Task: estimate the r2SCAN result for O vacancy in the vicinity of the a-InGaZn₄O₇/a-Al₂O₃ interface (2.6 Å into the amorphous InGaZn4O7 from interface 2, total charge +1, reaction: H in the O vacancy → the vacancy + H on a nearby anion) (remark: one path at one site in one model; the products have a lower arrangement; not checked against measurements).
Answer: barrier height for the reverse reaction 0.48 eV and energy change of the reaction (products minus reactants) 1.16 eV

Q: What does ωB97M-V/C-PCM//B3LYP-D4 give for the aqueous cleavage of the Si-O bond of SiF3-OSi(NH2)3 (a cluster model of silicon oxynitride) by HF2⁻ (3 further explicit waters, etchant at 1 mol/L, associative path) (remark: this method missed its lab check; no saddle was found, so a constrained structure stands in for it)?
A: The Gibbs free energy of the first transition state (Si-O bond formation and H transfer) relative to the separated reactants at 25 °C is 46.0 kJ/mol.

Task: estimate the r²SCAN+rVV10//rev-vdW-DF2 result for the reaction TaI5(g) + 13/2 SiH3Cl(g) → TaSi2(s) + 5/4 SiI4(g) + 13/4 SiH2Cl2(g) + 13/2 H2(g) (remark: this method missed its lab check, putting depositions too far uphill).
Answer: reaction energy (electronic) -1.97 eV, reaction free energy at 200 °C with each gas at 1 bar -3.68 eV, reaction free energy at 300 °C with each gas at 1 bar -3.99 eV and reaction free energy at 400 °C with each gas at 1 bar -4.31 eV

Task: estimate the r2SCAN result for a Zn atom (bonded to 4 O; 3.95 Å from the defect) at an O vacancy (charge 0; the missing O was bonded to 1 In, 1 Ga and 2 Zn; nearest metals Zn at 1.6 Å, In at 1.9 Å, Zn at 2.3 Å, Ga at 2.5 Å and Zn at 3.2 Å) in amorphous In-Ga-Zn oxide (In:Ga:Zn = 1:1:2) (remark: such values missed their lab check; a learned potential made the glass; it may ionize in a larger cell; includes a lasting rearrangement of the glass).
Answer: nuclear quadrupole coupling constant C_Q of ⁶⁷Zn 33.9 MHz and quadrupolar asymmetry 0.89

Task: estimate the scalar-relativistic PBE0 result for a neutral Ca atom interacting with a neutral Cs atom in vacuum (lowest-lying state found, central collision (b = 0), energy in the centre-of-mass frame) (remark: not checked against measurements).
Answer: distance of closest approach at 1000 eV 0.611 Å and distance of closest approach at 3000 eV 0.4205 Å

Q: What does a collision-limit estimate on CCSD(T)//PBE0-D3(BJ) with Lindemann falloff give for the gas-phase reaction AlH3(N(CH3)3) → AlH3 + N(CH3)3 (remark: not checked against measurements)?
A: The lg(k_upper / s⁻¹) at 300 °C, 100 Pa of N₂ is 4.1.

Q: What does binary-encounter-Bethe (BEB) theory on Hartree-Fock orbitals with an ωB97M-V threshold give for gaseous SiCl2(NMe3) (name: dichloro(trimethylamine)silicon) (remark: not checked against measurements)?
A: The σ_ion (total, electron impact, 10 eV) is 0.546 Å², the σ_ion (total, electron impact, 12 eV) is 1.18 Å², the σ_ion (total, electron impact, 15 eV) is 3.16 Å², the σ_ion (total, electron impact, 20 eV) is 7.42 Å², the σ_ion (total, electron impact, 30 eV) is 13.7 Å² and the σ_ion (total, electron impact, 50 eV) is 18.7 Å².

Q: What does r²SCAN-D4//ωB97X-D3(BJ) give for the gas-phase ion-pair formation e⁻ + iPrNH2 → NHiPr⁺ (rearranged) + H⁻ + e⁻ (parent molecule: isopropylamine) (remark: not checked against measurements)?
A: The thermochemical threshold at 0 K is 8.25 eV.

Q: What does B2GP-PLYP-D3(BJ)//ωB97X-D3(BJ) give for gaseous GaMe3 (name: trimethylgallium (TMGa)) (remark: not checked against measurements; the ion is at best metastable)?
A: The adiabatic electron affinity (EA_a) is -0.18 eV and the E(neutral) − E(anion) at the anion's equilibrium geometry is 0.57 eV.

Q: What does rev-vdW-DF2 give for Si(CH₃)₃(OC(CF₃)(CHC(CF₃)(O))) on Cu(111) (remark: this method missed its lab check)?
A: The adsorbate binding energy (negative = attractive) is -0.79 eV and the E_f vs. CH₄(g), SiH₄(g), H₂O(g), HF(g) and H₂(g) is 9.11 eV.

Q: What does PBEsol give for the band of the bend of OH bonded to two Al (the 3rd highest in wavenumber of 3 such; one mode per cell) at the reacting site before the step O-H* + SiCl4 → O-SiCl3* + HCl on hydroxylated α-Al2O3(0001), with 15.3 bridging OH per nm² (1.4 nm² cell) (remark: such values missed their lab check in r2SCAN+rVV10; less sure, as it couples to atoms that were held)?
A: The vibrational frequency in the harmonic approximation is 738 cm-1.

Task: estimate the r2SCAN result for a Ga atom (bonded to 5 O; 3.96 Å from the defect) at an O vacancy (charge 0; the missing O was bonded to 1 In, 1 Ga and 1 Zn; nearest metals Ga at 1.5 Å, In at 1.9 Å, Zn at 3.0 Å, Zn at 3.4 Å and Zn at 3.7 Å) in underdense amorphous InGaZnO₄ of density 5.24 g/cm³ (remark: such values missed their lab check; a learned potential made the glass).
Answer: NQCC C_Q for Ga-71 -20.9 MHz and quadrupolar asymmetry 0.62

Task: estimate the transition-state theory on rev-vdW-DF2//r²SCAN+rVV10 result for the reaction PH3(g) → PH2* + H* (dissociative adsorption; PH2 goes to the Ga atom and H to the As atom) at the two atoms of one dimer (bare Ga and bare As) on clean GaAs(001)-c(4×4)α (the dimer is the middle one of its block, 1.28 nm² cell) (remark: r2SCAN+rVV10 missed its lab check on barriers).
Answer: base-10 logarithm of the per-site rate (s⁻¹, per free site) of barrier crossing from the gas at 1 Torr and 400 °C -2.7, base-10 logarithm of the per-site rate (s⁻¹, per free site) of barrier crossing from the gas at 1 Torr and 550 °C -1.7, base-10 logarithm of the per-site rate (s⁻¹, per free site) of barrier crossing from the gas at 1 Torr and 700 °C -1.0, common logarithm of the rate constant in s⁻¹ for the adsorbed reactant to cross the barrier at 400 °C 3.3, common logarithm of the rate constant in s⁻¹ for the adsorbed reactant to cross the barrier at 550 °C 4.9 and common logarithm of the rate constant in s⁻¹ for the adsorbed reactant to cross the barrier at 700 °C 6.1

Task: estimate the ωB97X-D3(BJ) result for gaseous WCl3⁻ (quintet, anion of: tungsten trichloride).
Answer: shortest centre–ligand W–Cl bond distance 2.361 Å, max. central atom-ligand distance d(W-Cl) 2.378 Å, narrowest Cl–W–Cl angle 92 degrees and largest ∠Cl–W–Cl 135 degrees

Task: estimate the DD-RSH-CAM result for Al on Ti's site in cubic SrTiO3 (space group Pm-3m) (remark: this charge state isn't settled).
Answer: Al–O nearest-neighbour bond length for charge +1 1.79 Å, Al dopant offset from the lattice site at q = +1 0.28 Å, Al–O nearest-neighbour bond length for charge -1 1.94 Å and Al dopant offset from the lattice site at q = -1 0.00 Å

Task: estimate the DLPNO-CCSD(T)/CBS//B3LYP-D4 plus ωB97M-V/SMD solvation result for CH₃C(O)OOH + SiH(OH)(SiH₃)₂ → CH₃COOH + SiH(OH)(SiH₃)(OSiH₃) (in water) (purely implicit solvation in pure water, undissociated molecules at 1 M) (remark: checked against only a few measurements).
Answer: ΔG of reaction (25 °C) -537.1 kJ/mol

Task: estimate the harmonic transition-state theory on rev-vdW-DF2 result for the reaction NH2* → NH* + H* on Mo/N-terminated β-Mo2N(001) (remark: this method missed its lab check on barriers).
Answer: log10 k_f(200 °C) in s⁻¹ 2.9, log10 k_f(300 °C) in s⁻¹ 4.7, log10 k_f(400 °C) in s⁻¹ 6.0 and log₁₀(k_−1/s⁻¹), reverse step, per site with θ = 1 for each reacting adsorbate, T = 300 °C 0.4

Task: estimate the PBEsol result for Ti-doped monoclinic Hf₀.₅Zr₀.₅O₂ (P21/c) with 6.25% of cation sites substituted (Hf₁₅Zr₁₅Ti₂O₆₄ SQS supercell, one configuration, matched to the polar phase's (111) plane at +1% biaxial strain, own lowest-energy orientation) (remark: not checked against measurements).
Answer: calculated bandgap energy (counting any defect levels) 3.27 eV

Q: What does r²SCAN-D4/SMD//B3LYP-D4 with no outer waters and a literature proton hydration energy give for the ionization equilibrium [CrF₂(H₂O)₄]⁺ ⇌ H⁺ + [CrF₂(OH)(H₂O)₃] in aqueous media (remark: the same calculation in ωB97M-V/SMD missed its lab check; the method's mean absolute error on like measurements is 4.0 log units)?
A: The −log₁₀ K_a (T = 25 °C) is 4.3.

Task: estimate the r²SCAN+rVV10 result for a free-standing (110) slab of polar orthorhombic (Pca21) Hf₀.₅Zr₀.₅O₂ with 8 cation layers (polar axis c, Hf and Zr in alternate planes, with 1 × (3 O replaced by 2 N) on each face per 37 Å² cell) (remark: not checked against measurements).
Answer: mean cation–anion bond length in cation layer 1 (numbered from the higher-vacuum-level side) 2.069 Å, mean cation–anion bond length in cation layer 2 (numbered from the higher-vacuum-level side) 2.142 Å, mean cation–anion bond length in cation layer 3 (numbered from the higher-vacuum-level side) 2.150 Å, mean cation–anion bond length in cation layer 4 (numbered from the higher-vacuum-level side) 2.130 Å, mean cation–anion bond length in cation layer 5 (numbered from the higher-vacuum-level side) 2.133 Å and mean cation–anion bond length in cation layer 6 (numbered from the higher-vacuum-level side) 2.152 Å

Task: estimate the r²SCAN+rVV10 result for normal Zn-O bond near the interface of a-Al₂O₃ on a-InGa₃Zn₂O₈ (0.5 Å into the amorphous InGa3Zn2O8 from interface 2, total charge 0, reaction: among the atoms of Zn-O + H2O, a step that breaks O-Al, Al-O and O-H and forms In-O, O-Al and O-H) (remark: one path at one site in one model; a more direct path may be much lower; not checked against measurements).
Answer: apparent activation energy relative to the separated neutral site and gas-phase H₂O 0.29 eV

Task: estimate the ωB97M-V//r²SCAN+rVV10 result for the etch step (*O)2SiF(OH) + HF(g) + H2O(g) → (*O)SiF2(OH) + *OH + H2O(g) (HF breaking the Si-O back bond, with H2O as the proton's relay) on amorphous SiO₂ (4.1 OH/nm²) (bonded neighbors of one Si in the initial state: F (1.59 Å), O (1.59 Å), O (1.61 Å), O (1.63 Å), lateral cell area 1.45 nm²) (remark: not checked against measurements; one patch of a glass that a learned potential made; one site of one small amorphous model; the reference surface relaxed to a lower form; the surface is metastable, as it has a lower form).
Answer: total co-adsorption energy of the two molecules in the initial state, negative for binding -1.20 eV, reaction energy ΔE = E(separated products) − E(separated reactants) -0.38 eV, ΔE (separated reactants → separated products, best site) -0.69 eV and ΔE_rxn (separated reactants → adsorbed products, before desorption) -1.03 eV

Q: What does r²SCAN on r²SCAN+rVV10 geometries give for one Ar atom in non-crystalline SiCN hydrogenated to 39 at.% H (cell formula Si₃₆N₂₂C₂₈H₅₄) (remark: not checked against measurements; the glass is a bond-switching model; in some cells the top is approximate, as no saddle converged)?
A: The permeation energy barrier ΔE_perm (top of the easiest pathway through the glass, with the free gas as zero), median value for 5 cells is 0.82 eV and the median diffusion barrier over 5 cells (highest point on the lowest-barrier path through the glass, relative to the lowest-energy site) is 0.76 eV.

Q: What does r²SCAN+rVV10 give for layered hexagonal (held flat) GaN (clamped to the wurtzite phase's (0001) plane at +2% biaxial strain)?
A: The effective number of nearest neighbors of Ga is 3.1, the mean bond distance of Ga to its bonded neighbours is 1.880 Å, the effective number of nearest neighbors of N is 3.1 and the mean bond distance of N to its bonded neighbours is 1.880 Å.

Q: What does r2SCAN give for B on Al's site next to a vacancy of N in wurtzite AlN (space group P63mc) (charge -1)?
A: The net atomic charge from Bader analysis for one Al atom 1.8 Å from the center of the defect is 2.18 e, the mean Bader charge per atom for 2 N atoms lying 2.2 Å from the defect center is -2.37 e, the Bader charge of one Al atom 2.5 Å from the defect center (lower value of the 2 types at that distance) is 1.70 e, the Bader charge on a single Al atom at 2.5 Å from the defect centre, the higher of 2 distinct values there is 1.76 e, the net atomic charge from Bader analysis for one Al atom 2.7 Å from the center of the defect is 2.39 e and the net atomic charge from Bader analysis for one Al atom 2.9 Å from the center of the defect is 2.40 e.

Q: What does transition-state theory on rev-vdW-DF2//r²SCAN+rVV10 give for the reaction Hf(NMe2)4 → HfC8H24N4* (in which the surface's N-Si bond parts; Hf(NMe2)4 = tetrakis(dimethylamido)hafnium) on a-Si₃N₄ with an areal density of 4.3 per nm² for NH₂ and 4.3 per nm² for NH (1.16 nm² surface unit cell, gas-phase pressure of 10 Pa) (remark: this method missed its lab check on sticking probabilities; its edge-sharing tetrahedra may be unusually reactive; one patch of a glass that a learned potential made; other bonds change too; the adsorbed molecule has a nearly broken bond; the slab has a lower form; with estimated vibrations)?
A: The log10 of the net rate per site in s⁻¹ at 150 °C, for this reaction in the absence of competing ones is -11.1, the log10 of the net rate per site in s⁻¹ at 250 °C, for this reaction in the absence of competing ones is -10.3, the log10 of the net rate per site in s⁻¹ at 350 °C, for this reaction in the absence of competing ones is -9.7 and the log10 of the net rate per site in s⁻¹ at 450 °C, for this reaction in the absence of competing ones is -9.2.

Q: What does r²SCAN+rVV10 give for a free-standing (111) film of 8 cation layers cut from cubic (Fm-3m) HfO2 (bare, held to its symmetry) (remark: not checked against measurements; keeps its phase only while its symmetry is held)?
A: The average bond length d_avg in cation layer 1 from the surface (mean of both sides of the slab) is 2.182 Å, the average bond length d_avg in cation layer 2 from the surface (mean of both sides of the slab) is 2.179 Å, the average bond length d_avg in cation layer 3 from the surface (mean of both sides of the slab) is 2.184 Å and the average bond length d_avg in cation layer 4 from the surface (mean of both sides of the slab) is 2.183 Å.

Q: What does r²SCAN+rVV10 give for La:ZrO₂ in the antipolar Pbca phase, 12.5 cation% La, with compensating V_O on 3.12% of O sites (σ = 0, single SQS configuration, Zr₂₈La₄O₆₂)?
A: The volume per cation is 35.03 Å3.

Task: estimate the r2SCAN result for an O atom (bonded to 4 In; 2.22 Å from the defect) at interstitial H (charge +1; as a hydroxyl; nearest metals In at 2.6 Å, Zn at 2.6 Å, In at 2.6 Å, In at 2.6 Å and In at 2.7 Å) in amorphous In-Ga-Zn oxide (In:Ga:Zn = 5:1:3) (remark: not checked against measurements; a learned potential made the glass; without the cell's charged background, about 0.2 eV higher per unit of positive charge; with the core hole its sign may differ).
Answer: initial-state oxygen 1s core-electron binding energy minus its mean value in the film without defects -0.31 eV and initial-state ΔBE(O 1s) vs. the same atom without the defect 0.17 eV

Task: estimate the HSE06 result for a pair made of H at an interstitial site and a Ga monovacancy (Hᵢ–V_Ga) in zinc-blende GaP (space group No. 216) (lowest-energy structure taken separately for each charge) (remark: not checked against measurements).
Answer: hydrostatic strain-induced shift in formation energy for charge state q = -2 at ΔV/V = -1.5%, with E_F at the valence band maximum -64 meV, hydrostatic strain-induced shift in formation energy for charge state q = -2 at ΔV/V = +1.5%, with E_F at the valence band maximum 47 meV, ΔE_f at -2% biaxial strain in the (001) plane, lowest-energy defect orientation, q = -2, E_F = E_VBM -287 meV, ΔE_f at +2% biaxial strain in the (001) plane, lowest-energy defect orientation, q = -2, E_F = E_VBM -229 meV, E_form(ε = -1%) − E_form(ε = 0), uniaxial σ ∥ [110], q = -2, E_F = E_V, lowest-energy orientation -154 meV and E_form(ε = +1%) − E_form(ε = 0), uniaxial σ ∥ [110], q = -2, E_F = E_V, lowest-energy orientation -60 meV

Q: What does detailed balance with unit sticking on r²SCAN+rVV10//rev-vdW-DF2 give for cyclic CH₂CH₂CH₂CH₂CHCH adsorbed on the Mo(110) surface (remark: the same calculation in rev-vdW-DF2 missed its lab check on binding energies)?
A: The log10(k_des/s⁻¹) at 200 °C is -4.1, the log10(k_des/s⁻¹) at 300 °C is -0.3 and the log10(k_des/s⁻¹) at 400 °C is 2.4.

Q: What does scalar-relativistic r²SCAN give for a neutral Ar atom interacting with a neutral V atom in vacuum (energetically most favorable electronic state identified)?
A: The ε_HOMO(R = 1.8 Å) is -2.60 eV, the ε_HOMO(R = 2 Å) is -2.54 eV, the ε_HOMO(R = 2.2 Å) is -2.56 eV, the ε_HOMO(R = 2.4 Å) is -2.61 eV, the ε_HOMO(R = 2.6 Å) is -2.66 eV and the ε_HOMO(R = 2.8 Å) is -2.70 eV.